Computed values

rhombohedral Al1 Ta1 W6 (R$\bar{3}$m) / LDA / mean atomic volume: 15.5 Å^3/atom